| compound | space group | functional | result |
|---|---|---|---|
| GePb4C4Sn | I-4 | GGA-PBEsol | V/N 19.9 Å³ per atom |
| Mg3Pb3SSe5 | P3m1, no. 156 | M06-SX | computed E_gap 1.05 eV |
| intermetallic Lu3PtAu2 | P4/mmm, no. 123 | OFR2 | D(E) averaged from about 0.2 eV below to about 0.2 eV above EF 0.540 states/eV per atom |
| cesium gold mercury selenide CsAuHgSe2 | Cmme, no. 67 | GGA-PBEsol | V/N 30.6 Å³ per atom |